First-principles data

When Na5WSbSe8 (P-4, no. 81) is calculated with r2SCAN+rVV10, the bulk modulus B is 20 GPa.